Calculated properties

Calculations on In1 V5 in Cmmm with MACE-MPA-0 (machine-learned potential) yield a volume per atom of 14.8 Å3/atom.
With HSEsol, we obtain for TiVTa2C4 in P2/m a volume per atom of 10.0 Å3/atom.
With PET-OMat-S (machine-learned potential), we obtain for La2RhNi2 in Immm an incompressibility of 88 GPa.
With optB88-vdW, we obtain for Ag1 Al2 Zr1 in P4/mmm a mean density of states in a window of roughly ±0.2 eV centred on E_F of 0.384 states/eV per atom and a Fermi-surface average of v_F of 5.728 10⁵ m/s.
With rVV10, we obtain for Hf1 Te6 Ti1 Zr1 in P312 a volume per atom of 30.3 Å3/atom.
Calculations on ordered Mg0.25Hg0.75S0.25Se0.5Te0.25 in Cm (under biaxial strain of -1.2% in the (100) plane) with r2SCAN yield a unit-cell parameter a of 8.752 Å, a cell parameter along the b axis of 8.604 Å, a unit-cell parameter c of 7.425 Å, a D_calc of 6.804 g/cm^3, an average nearest-neighbor distance of 2.563 Å and a shortest Te nearest-neighbour distance of 2.784 Å.
Calculations on Pt1 Rh1 Sn1 Zn1 in Pmmm with BLYP yield an E_form of -0.30 eV/atom.
With PET-OMat-S (machine-learned potential), we obtain for Se2 Te1 Zn3 in P3m1 a stiffness matrix element C44 of 21.07 GPa, a ν_H of 0.288, an isotropic aggregate V_P of 3.971 km s⁻¹, a polycrystalline shear wave velocity of 2.166 km s⁻¹ and a θ_D from elastic constants of 244.0 K.
Calculations on In4 O8 Si1 in C2/m with r2SCAN yield a m_e* of 0.25 m_0.
With r2SCAN, we obtain for RbCO3 in R-3c an E_form of -1.43 eV/atom.
With MACE-MPA-0 (machine-learned potential), we obtain for Al1 Cr1 Mn1 in I4mm an incompressibility of 150 GPa.
With LDA, we obtain for Cu1 Sn1 in P21/m a mean density of states in a window of roughly ±0.2 eV centred on E_F of 0.327 states/eV per atom and a Fermi-surface average of v_F of 11.13 10⁵ m/s.